First-principles data

amorphous SiO2 with 4.1 OH per nm², Si atom (in a molecule with no bond to the surface; bonded to N and 3 C) of intact adsorbed SiMe3(NMe2), coverage 0.69 per nm²; HSE06 ΔSCF on r2SCAN+rVV10 geometries (remark: its lab check passed, but had no case like this; one small patch, and a learned potential made the glass; the surface is metastable, as it has a lower form); Si 2p3/2 core ionization energy (relative to the vacuum level of the surface with no adsorbate, calibrated using one experimental peak) 106.01 eV; Si 2p3/2 chemical shift referenced to the substrate's own Si 2p3/2 line -2.90 eV
nitrided SiO2/4H-SiC (polar faces), Si atom (bonded to 2 O at 1.54 to 1.58 Å and 1 N at 1.64 Å; 2.3 Å from the defect's centre; 1.7 Å into the amorphous SiO2 from the interface at the Si face (0001) of 4H-SiC) at an O vacancy (charge +2; 0.9 Å into the amorphous SiO2 from the interface at the Si face (0001) of 4H-SiC) in a stack; HSE06 (remark: one small model of the interface); net charge on Si from ground-state IAO population analysis 1.75 e
the reaction H2* → 2 H* on Ru(0001) precovered with 0.6 cymene per nm², 1.59 nm² cell, cymene: p-cymene; r2SCAN+rVV10//rev-vdW-DF2 (remark: not checked against measurements); reaction energy for separately adsorbed reactants and products -0.67 eV
AlN (wurtzite), Hf content 6.25% of cation sites, compensating cation vacancies 2.08% of cation sites, stress-free, one quasi-random Al44Hf3N48 cell; r2SCAN+rVV10 (remark: not checked against measurements); unit-cell dimension a 3.138 Å; unit-cell dimension along the c axis 4.995 Å
the aqueous cleavage of the Si-Sb bond of SiH2(OH)-SbH2 (a cluster model of antimony-doped silicon) by HF2⁻, 3 further explicit waters, etchant at 1 mol/L, associative path; DLPNO-CCSD(T)/CBS//B3LYP-D4 plus ωB97M-V/SMD solvation (remark: this method missed its lab check); Gibbs free energy of the reactant complex relative to the separated reactants at 25 °C 16.6 kJ mol⁻¹; free energy of intermediate 1 (adduct) at 25 °C with respect to the separated reactants 36.4 kJ mol⁻¹; Gibbs free energy of the second intermediate (bond cleaved, new group on the central atom) relative to the separated reactants at 25 °C 17.0 kJ mol⁻¹; relative Gibbs energy of the third transition state (hydrogen transfer, 25 °C, separated reactants = 0) 35.1 kJ mol⁻¹; ΔGPC relative to isolated reactants (T = 25 °C) -77.4 kJ mol⁻¹
isolated neutral Na–La atom pair, lowest electronic state found, relative to the separate atoms; scalar-relativistic ωB97M-V (remark: not checked against measurements); interatomic potential at 1.1 Å 72.19 eV; interatomic potential at 1.2 Å 51.65 eV; interatomic potential at 1.3 Å 37.57 eV; interatomic potential at 1.4 Å 27.44 eV; interatomic potential at 1.5 Å 20.03 eV; interatomic potential at 1.6 Å 14.32 eV
gaseous RhClBr, name: bromochlororhodium; binary-encounter-Bethe (BEB) theory on Hartree-Fock orbitals with an ωB97M-V threshold (remark: not checked against measurements; Hartree-Fock's electronic state may differ from DFT's); rate coefficient for ionization by electron impact (Maxwell–Boltzmann distribution, k_BT_e = 2 eV) 3.5e-16 m³/s; rate coefficient for ionization by electron impact (Maxwell–Boltzmann distribution, k_BT_e = 3 eV) 2.9e-15 m³/s; rate coefficient for ionization by electron impact (Maxwell–Boltzmann distribution, k_BT_e = 5 eV) 1.8e-14 m³/s; rate coefficient for ionization by electron impact (Maxwell–Boltzmann distribution, k_BT_e = 10 eV) 8.9e-14 m³/s
gas-phase reaction Ga(SiH3)3 → Ga(SiH3)2 + SiH3; a collision-limit estimate on ωB97M-V//PBE0-D3(BJ) (remark: not checked against measurements); upper-limit estimate of log10(k∞ / s⁻¹) at T = 200 °C -12.7; upper-limit estimate of log10(k∞ / s⁻¹) at T = 300 °C -7.4; upper-limit estimate of log10(k∞ / s⁻¹) at T = 400 °C -3.7